rMS-RPBEl gives ordered Ba$_{0.5}$Sr$_{0.5}$CdHg in Imm2 (remark: doubtful: it includes the strain energy of another functional's geometry) an energy of mixing ΔE$_{mix}$ (reference states: BaSrHg$_{4}$ and BaSrCd$_{4}$, both in space group F-43m) of -15.22 meV per atom.